formula  functional  remark  thermodynamic threshold energy at 0 K [eV]
electron-impact fragmentation of SiOF gas into the cation SiF⁺ and the atomic anion O⁻  r2SCAN-D4//ωB97X-D3(BJ)  not checked against measurements  11.97
gas-phase ion-pair formation e⁻ + InMe2(iPr) → InMe2⁻ + iPr⁺ + e⁻  PBE0-D3(BJ)//ωB97X-D3(BJ)  not checked against measurements  8.34